PET-MAD-S 1.6 (machine-learned potential) run on ZrNbMo2Ge2 (Pmn21) finished: arithmetic mean of the Voigt and Reuss shear moduli = 89.61 GPa, isotropic Young's modulus in the Voigt–Reuss–Hill (VRH) scheme = 227.4 GPa, highest zone-center phonon frequency of the computed cell = 296.1 1/cm, polycrystalline Poisson's ratio ν (Hill average) = 0.269, aggregate compressional wave velocity VP = 5.754 km s⁻¹, transverse acoustic velocity vT in polycrystalline form = 3.235 km s⁻¹
DFT-r2SCAN run on MgYCuAsP (P3m1), 2 + 2 superlattice finished: arithmetic mean of the Voigt and Reuss shear moduli = 49.91 GPa, isotropic Young's modulus in the Voigt–Reuss–Hill (VRH) scheme = 124.2 GPa, second-order elastic constant C11 = 165.1 GPa, second-order elastic constant C12 = 47.58 GPa, second-order elastic constant C13 = 48.11 GPa, second-order elastic constant C33 = 118.5 GPa
PET-OMAD-S (machine-learned potential) run on PtSiGe (P4/nmm), 1 + 1 superlattice finished: arithmetic mean of the Voigt and Reuss shear moduli = 17.01 GPa, isotropic Young's modulus in the Voigt–Reuss–Hill (VRH) scheme = 48.90 GPa, polycrystalline Poisson's ratio ν (Hill average) = 0.438, aggregate compressional wave velocity VP = 3.984 km s⁻¹, transverse acoustic velocity vT in polycrystalline form = 1.327 km s⁻¹, elastic-constant Debye temperature TD = 175.0 K
PET-OMat-S (machine-learned potential) run on SrMg2Sn2 (I4/mmm) finished: arithmetic mean of the Voigt and Reuss shear moduli = 18.60 GPa, isotropic Young's modulus in the Voigt–Reuss–Hill (VRH) scheme = 47.74 GPa, second-order elastic constant C11 = 66.46 GPa, second-order elastic constant C12 = 15.09 GPa, second-order elastic constant C13 = 25.14 GPa, second-order elastic constant C33 = 67.26 GPa
SevenNet-l3i5 (machine-learned potential) run on ordered Ta2.5Nb2.5Mn (Pmma), 2 + 2 superlattice finished: arithmetic mean of the Voigt and Reuss shear moduli = 28.44 GPa, isotropic Young's modulus in the Voigt–Reuss–Hill (VRH) scheme = 81.21 GPa, polycrystalline Poisson's ratio ν (Hill average) = 0.428, aggregate compressional wave velocity VP = 4.356 km s⁻¹, transverse acoustic velocity vT in polycrystalline form = 1.548 km s⁻¹, elastic-constant Debye temperature TD = 202.7 K
PET-OMat-S (machine-learned potential) run on CsBiTe2 (R3m) finished: arithmetic mean of the Voigt and Reuss shear moduli = 12.05 GPa, isotropic Young's modulus in the Voigt–Reuss–Hill (VRH) scheme = 30.93 GPa, second-order elastic constant C11 = 38.36 GPa, second-order elastic constant C12 = 15.20 GPa, second-order elastic constant C13 = 16.61 GPa, second-order elastic constant C33 = 41.12 GPa
PET-MAD-S 1.6 (machine-learned potential) run on K2AgF5 (P4/mmm) finished: arithmetic mean of the Voigt and Reuss shear moduli = 4.34 GPa, isotropic Young's modulus in the Voigt–Reuss–Hill (VRH) scheme = 12.27 GPa, second-order elastic constant C11 = 39.04 GPa, second-order elastic constant C12 = 7.13 GPa, second-order elastic constant C13 = 17.67 GPa, second-order elastic constant C33 = 64.72 GPa
SevenNet-0 (machine-learned potential) run on TiNbCo4 (Pmma), 2 + 2 superlattice finished: arithmetic mean of the Voigt and Reuss shear moduli = 53.92 GPa, isotropic Young's modulus in the Voigt–Reuss–Hill (VRH) scheme = 147.6 GPa, polycrystalline Poisson's ratio ν (Hill average) = 0.368, aggregate compressional wave velocity VP = 5.582 km s⁻¹, transverse acoustic velocity vT in polycrystalline form = 2.548 km s⁻¹, elastic-constant Debye temperature TD = 368.0 K
MACE-MPA-0 (machine-learned potential) run on ordered YCd0.5Zn0.5 (Pmma) finished: arithmetic mean of the Voigt and Reuss shear moduli = 26.38 GPa, isotropic Young's modulus in the Voigt–Reuss–Hill (VRH) scheme = 68.04 GPa, highest zone-center phonon frequency of the computed cell = 140.1 1/cm, polycrystalline Poisson's ratio ν (Hill average) = 0.289, aggregate compressional wave velocity VP = 3.857 km s⁻¹, transverse acoustic velocity vT in polycrystalline form = 2.100 km s⁻¹
MACE-MPA-0 (machine-learned potential) run on Zr3Ta3Al2 (R32) finished: arithmetic mean of the Voigt and Reuss shear moduli = 50.88 GPa, isotropic Young's modulus in the Voigt–Reuss–Hill (VRH) scheme = 134.6 GPa, second-order elastic constant C11 = 195.3 GPa, second-order elastic constant C12 = 92.52 GPa, second-order elastic constant C13 = 94.47 GPa, second-order elastic constant C33 = 182.3 GPa
DFT-PBEsol run on Hf2Au2InGa (R3m), 2 + 2 superlattice finished: arithmetic mean of the Voigt and Reuss shear moduli = 56.45 GPa, isotropic Young's modulus in the Voigt–Reuss–Hill (VRH) scheme = 148.3 GPa, polycrystalline Poisson's ratio ν (Hill average) = 0.313, aggregate compressional wave velocity VP = 4.071 km s⁻¹, transverse acoustic velocity vT in polycrystalline form = 2.123 km s⁻¹, elastic-constant Debye temperature TD = 257.7 K
MACE-MPA-0 (machine-learned potential) run on Ca2VO3 (P-3m1) (remark: not the ground state) finished: arithmetic mean of the Voigt and Reuss shear moduli = 84.38 GPa, isotropic Young's modulus in the Voigt–Reuss–Hill (VRH) scheme = 206.4 GPa, second-order elastic constant C11 = 240.9 GPa, second-order elastic constant C12 = 72.28 GPa, second-order elastic constant C13 = 66.52 GPa, second-order elastic constant C33 = 226.7 GPa
MACE-MPA-0 (machine-learned potential) run on Fe3Pd2Pt2Ni (I4mm), 1 + 1 superlattice finished: arithmetic mean of the Voigt and Reuss shear moduli = 78.19 GPa, isotropic Young's modulus in the Voigt–Reuss–Hill (VRH) scheme = 205.3 GPa, highest zone-center phonon frequency of the computed cell = 234.8 1/cm, polycrystalline Poisson's ratio ν (Hill average) = 0.313, aggregate compressional wave velocity VP = 4.816 km s⁻¹, transverse acoustic velocity vT in polycrystalline form = 2.513 km s⁻¹
SevenNet-0 (machine-learned potential) run on Mo2NiPt (P2/m), 2 + 2 superlattice finished: arithmetic mean of the Voigt and Reuss shear moduli = 39.01 GPa, isotropic Young's modulus in the Voigt–Reuss–Hill (VRH) scheme = 111.0 GPa, polycrystalline Poisson's ratio ν (Hill average) = 0.422, aggregate compressional wave velocity VP = 4.749 km s⁻¹, transverse acoustic velocity vT in polycrystalline form = 1.740 km s⁻¹, elastic-constant Debye temperature TD = 242.0 K
PET-OMat-S (machine-learned potential) run on VPd2Pt2 (P4/m), 1 + 1 superlattice finished: arithmetic mean of the Voigt and Reuss shear moduli = 75.50 GPa, isotropic Young's modulus in the Voigt–Reuss–Hill (VRH) scheme = 202.1 GPa, polycrystalline Poisson's ratio ν (Hill average) = 0.338, aggregate compressional wave velocity VP = 4.598 km s⁻¹, transverse acoustic velocity vT in polycrystalline form = 2.275 km s⁻¹, elastic-constant Debye temperature TD = 309.1 K
PET-OMAD-S (machine-learned potential) run on CaLaTe2 (P4/mmm) finished: arithmetic mean of the Voigt and Reuss shear moduli = 21.94 GPa, isotropic Young's modulus in the Voigt–Reuss–Hill (VRH) scheme = 57.28 GPa, second-order elastic constant C11 = 81.04 GPa, second-order elastic constant C12 = 58.20 GPa, second-order elastic constant C13 = 11.06 GPa, second-order elastic constant C33 = 118.9 GPa
PET-MAD-S 1.6 (machine-learned potential) run on Cu4Sn2BiSb (P-6m2), 1 + 1 superlattice finished: arithmetic mean of the Voigt and Reuss shear moduli = 32.63 GPa, isotropic Young's modulus in the Voigt–Reuss–Hill (VRH) scheme = 86.48 GPa, second-order elastic constant C11 = 124.4 GPa, second-order elastic constant C12 = 72.70 GPa, second-order elastic constant C13 = 53.41 GPa, second-order elastic constant C33 = 134.5 GPa
Stillinger-Weber (force field) run on ZnCd5SeSTe4 (P3m1), 1 + 1 superlattice finished: arithmetic mean of the Voigt and Reuss shear moduli = 24.11 GPa, isotropic Young's modulus in the Voigt–Reuss–Hill (VRH) scheme = 62.15 GPa, second-order elastic constant C11 = 81.54 GPa, second-order elastic constant C12 = 33.60 GPa, second-order elastic constant C13 = 30.61 GPa, second-order elastic constant C33 = 88.50 GPa
PET-OMat-S (machine-learned potential) run on Fe4RbKSe4 (P4/nmm), 2 + 2 superlattice finished: arithmetic mean of the Voigt and Reuss shear moduli = 18.30 GPa, isotropic Young's modulus in the Voigt–Reuss–Hill (VRH) scheme = 42.90 GPa, polycrystalline Poisson's ratio ν (Hill average) = 0.172, aggregate compressional wave velocity VP = 3.009 km s⁻¹, transverse acoustic velocity vT in polycrystalline form = 1.893 km s⁻¹, elastic-constant Debye temperature TD = 222.8 K
MACE-MPA-0 (machine-learned potential) run on AgCu2 (Cmcm) finished: arithmetic mean of the Voigt and Reuss shear moduli = 35.06 GPa, isotropic Young's modulus in the Voigt–Reuss–Hill (VRH) scheme = 95.13 GPa, highest zone-center phonon frequency of the computed cell = 194.8 1/cm, polycrystalline Poisson's ratio ν (Hill average) = 0.356, aggregate compressional wave velocity VP = 4.128 km s⁻¹, transverse acoustic velocity vT in polycrystalline form = 1.950 km s⁻¹
PET-MAD-S 1.6 (machine-learned potential) run on TaTiRu2 (Pccm), 2 + 2 superlattice finished: arithmetic mean of the Voigt and Reuss shear moduli = 86.59 GPa, isotropic Young's modulus in the Voigt–Reuss–Hill (VRH) scheme = 221.8 GPa, polycrystalline Poisson's ratio ν (Hill average) = 0.281, aggregate compressional wave velocity VP = 4.947 km s⁻¹, transverse acoustic velocity vT in polycrystalline form = 2.731 km s⁻¹, elastic-constant Debye temperature TD = 364.1 K
PET-MAD-S 1.6 (machine-learned potential) run on Sr2Cu2AlGaN2 (P4mm), 1 + 1 superlattice finished: arithmetic mean of the Voigt and Reuss shear moduli = 36.30 GPa, isotropic Young's modulus in the Voigt–Reuss–Hill (VRH) scheme = 94.78 GPa, highest zone-center phonon frequency of the computed cell = 804.3 1/cm, polycrystalline Poisson's ratio ν (Hill average) = 0.305, aggregate compressional wave velocity VP = 5.016 km s⁻¹, transverse acoustic velocity vT in polycrystalline form = 2.655 km s⁻¹
PET-MAD-S 1.6 (machine-learned potential) run on Sr4GeSi3 (Pmm2) finished: arithmetic mean of the Voigt and Reuss shear moduli = 33.29 GPa, isotropic Young's modulus in the Voigt–Reuss–Hill (VRH) scheme = 79.59 GPa, highest zone-center phonon frequency of the computed cell = 316.0 1/cm, polycrystalline Poisson's ratio ν (Hill average) = 0.195, aggregate compressional wave velocity VP = 4.836 km s⁻¹, transverse acoustic velocity vT in polycrystalline form = 2.976 km s⁻¹
PET-OMat-S+D3(BJ) (machine-learned potential) run on Y2CS (R3m) finished: arithmetic mean of the Voigt and Reuss shear moduli = 65.05 GPa, isotropic Young's modulus in the Voigt–Reuss–Hill (VRH) scheme = 162.3 GPa, second-order elastic constant C11 = 198.0 GPa, second-order elastic constant C12 = 60.49 GPa, second-order elastic constant C13 = 51.37 GPa, second-order elastic constant C33 = 242.9 GPa